| Compound | System | Theory | Remark | Oxygen-17 quadrupolar coupling C_Q [MHz] |
|---|---|---|---|---|
| amorphous-phase InGaZnO4 | O atom (bonded to 1 In, 1 Ga and 1 Zn; 2.98 Å from the defect) at an O vacancy holding one H (charge +1; as H on metal; the missing O was bonded to 1 In, 1 Ga and 1 Zn; nearest metals Zn at 2.0 Å, Ga at 2.0 Å, In at 2.5 Å, Ga at 2.7 Å and Ga at 3.1 Å) | HSE06 on r2SCAN geometries | such values missed their lab check; a learned potential made the glass | -3.89 |